amorphous InGaZnO4 with a low mass density of 5.53 g cm⁻³, In atom (neighbours O at 2.11, 2.11, 2.22, 2.23 and 2.26 Å; nearest metal Ga at 2.95 Å; 2.41 Å from the defect) at an O vacancy (charge +1; the missing O was bonded to 2 In and 1 Ga; nearest metals Ga at 1.8 Å, In at 2.4 Å, In at 3.0 Å, Zn at 3.1 Å and In at 3.4 Å); LAK on r²SCAN geometries (remark: a learned potential made the glass; it may ionize in a larger cell; this form is never the stable one in HSE06); net s spin on the atom (in its PAW sphere): 0.006 electrons; net p spin on the atom (in its PAW sphere): 0.001 electrons; net d spin on the atom (in its PAW sphere): 0.002 electrons
amorphous indium gallium zinc oxide with an atomic ratio of In:Ga:Zn = 3:1:1, H atom (neighbours In at 1.84 Å (which has 5 O), In at 1.96 Å (4 O); nearest O at 2.79 and 2.80 Å) at an O vacancy holding one H (charge 0; as H on metal; the missing O was bonded to 3 In; nearest metals In at 2.0 Å, In at 2.1 Å, In at 2.1 Å, Ga at 3.5 Å and In at 3.8 Å); LAK on r²SCAN geometries (remark: a learned potential made the glass; it may ionize in a larger cell; this form is never the stable one in HSE06); net s spin on the atom (in its PAW sphere): 0.026 electrons
amorphous In-Ga-Zn oxide (In:Ga:Zn = 1:2:1), Ga atom (neighbours O at 1.80, 1.82 and 1.86 Å; nearest metal Ga at 2.83 Å; 1.83 Å from the defect) at an O vacancy (charge +1; the missing O was bonded to 3 Ga; nearest metals Ga at 1.8 Å, Ga at 1.8 Å, Ga at 2.4 Å, Ga at 3.3 Å and Zn at 3.4 Å); HSE06 on r²SCAN geometries (remark: a learned potential made the glass; this form is never the stable one in HSE06); net s spin on the atom (in its PAW sphere): 0.028 electrons; net p spin on the atom (in its PAW sphere): 0.060 electrons; net d spin on the atom (in its PAW sphere): 0.018 electrons
amorphous indium gallium zinc oxide with an atomic ratio of In:Ga:Zn = 4:1:1, In atom (neighbours O at 2.17, 2.19, 2.19, 2.27, 2.29 and 2.33 Å; nearest metal Zn at 2.89 Å; 4.27 Å from the defect) at an O vacancy (charge +1; the missing O was bonded to 3 In; nearest metals In at 1.8 Å, In at 2.3 Å, In at 2.7 Å, In at 3.8 Å and In at 3.9 Å); LAK on r²SCAN geometries (remark: a learned potential made the glass; it may ionize in a larger cell; this form is never the stable one in HSE06); net s spin on the atom (in its PAW sphere): 0.008 electrons; net p spin on the atom (in its PAW sphere): 0.000 electrons; net d spin on the atom (in its PAW sphere): 0.000 electrons
In-Ga-O in the amorphous phase (In:Ga at. ratio 1:2), H atom (neighbours Ga at 2.11 Å (which has 4 O); nearest O at 2.28 and 2.28 Å) with the most spin in its sphere at interstitial H (charge 0; as H on metal; nearest metals Ga at 2.1 Å, Ga at 2.5 Å, In at 2.5 Å, Ga at 2.6 Å and Ga at 3.1 Å); HSE06 on r²SCAN geometries (remark: a learned potential made the glass; this form is never the stable one in HSE06); net s spin on the atom (in its PAW sphere): 0.329 electrons
Ga2O3 in the amorphous phase, Ga atom (neighbours O at 1.82, 1.86 and 1.90 Å; nearest metal Ga at 2.94 Å; 4.78 Å from the defect) with the most spin in its sphere at an O vacancy holding one H (charge 0; as H on metal; the missing O was bonded to 3 Ga; nearest metals Ga at 1.8 Å, Ga at 1.8 Å, Ga at 1.9 Å, Ga at 3.1 Å and Ga at 3.7 Å); r2SCAN (remark: a learned potential made the glass; this form is never the stable one in HSE06); net s spin on the atom (in its PAW sphere): 0.128 electrons; net p spin on the atom (in its PAW sphere): 0.122 electrons; net d spin on the atom (in its PAW sphere): 0.008 electrons
amorphous indium gallium zinc oxide with an atomic ratio of In:Ga:Zn = 1:1:2, O atom (neighbours Ga at 1.88 Å (which has 4 O), Zn at 2.06 Å (4 O), In at 2.11 Å (5 O); 2.51 Å from the defect) at an O vacancy holding two H (charge +1; as two H on metals; the missing O was bonded to 1 Ga and 2 Zn; nearest metals Ga at 1.9 Å, Zn at 2.0 Å, Zn at 2.2 Å, Zn at 3.2 Å and Ga at 3.3 Å); HSE06 on r²SCAN geometries (remark: a learned potential made the glass; the structure isn't a minimum in HSE06; this form is never the stable one in HSE06); net s spin on the atom (in its PAW sphere): 0.002 electrons; net p spin on the atom (in its PAW sphere): 0.069 electrons
amorphous In-Ga-Zn oxide (In:Ga:Zn = 1:4:1), Zn atom (neighbours O at 1.89, 1.92 and 2.11 Å; nearest metal Ga at 3.00 Å; 2.21 Å from the defect) at an O vacancy holding one H (charge 0; as H on metal; the missing O was bonded to 2 Ga and 1 Zn; nearest metals Ga at 1.7 Å, Ga at 2.0 Å, Zn at 2.2 Å, Ga at 3.3 Å and Ga at 3.3 Å); LAK on r²SCAN geometries (remark: a learned potential made the glass; it may ionize in a larger cell; this form is never the stable one in HSE06); net s spin on the atom (in its PAW sphere): 0.015 electrons; net p spin on the atom (in its PAW sphere): 0.016 electrons; net d spin on the atom (in its PAW sphere): 0.014 electrons